Simulation summary

gaseous AlMe2(AsH3)⁻, singlet, in loosely held pieces, anion of: (arsine)dimethylaluminium; B2GP-PLYP-D3(BJ)//ωB97X-D3(BJ) (remark: another form is lower in this method); singlet–triplet splitting ΔE_ST (triplet minus singlet, no ZPE): 0.27 eV
gaseous NiMe2(tmeda), name: dimethyl(tetramethylethylenediamine)nickel; r2SCAN-D4//ωB97X-D3(BJ); singlet–triplet splitting ΔE_ST (triplet minus singlet, no ZPE): 0.68 eV